When Y on Zr's site next to a vacancy of O in HfZrO4 in Pc (polar orthorhombic phase, Hf and Zr in alternate (001) planes, charge 0, spin 1/2, on the O site with 1 Hf and 2 Zr at a mean 2.11 Å, about C1 symmetry, nucleus: Zr with 6 O at 2.01 to 2.25 Å, 3.59 Å from the atom with the most spin) is calculated with DFT-HSE06, the quadrupole interaction constant eQV_zz/h for zirconium-91 is -36.4 MHz, the electric field gradient asymmetry parameter is 0.47, the net unpaired spin inside the atomic Voronoi polyhedron is 0.182 electrons, the s-projected spin magnetization within the atom's PAW sphere is 0.013 electrons, the N_p↑ − N_p↓ in the atom's PAW sphere is 0.006 electrons and the d-projected spin magnetization within the atom's PAW sphere is 0.060 electrons.
We ran DFT-HSE06 on the complex formed by chlorine substituting for oxygen and scandium substituting for zirconium in monoclinic zirconium(IV) oxide in P2₁/c (charge +1, spin 1/2, on the O site with 3 Zr at a mean 2.09 Å, about C1 symmetry, nucleus: Zr with 6 O at 2.03 to 2.28 Å and 1 Cl at 2.54 Å, 4.92 Å from the atom with the most spin) (remark: this charge is never the stable one) and found that its quadrupole interaction constant eQV_zz/h for zirconium-91 is -38.5 MHz, its electric field gradient asymmetry parameter is 0.42, its net unpaired spin inside the atomic Voronoi polyhedron is 0.014 electrons, its s-projected spin magnetization within the atom's PAW sphere is 0.002 electrons, its N_p↑ − N_p↓ in the atom's PAW sphere is 0.002 electrons and its d-projected spin magnetization within the atom's PAW sphere is 0.005 electrons.
When the complex formed by fluorine substituting for oxygen and nitrogen substituting for oxygen in zircon-type ZrSiO₄ (charge -1, spin 1/2, about Cs symmetry, nucleus: Zr with 7 O at 2.15 to 2.32 Å and 1 F at 2.26 Å, with the most spin) is calculated with PBEsol on HSE06 geometries (remark: not checked against measurements; this charge is never the stable one), the quadrupole interaction constant eQV_zz/h for zirconium-91 is -33.2 MHz.